In2SbAs (010) (#8), film thickness 20.1 Å by DFT-PBEsol → surface energy 0.49 J/m2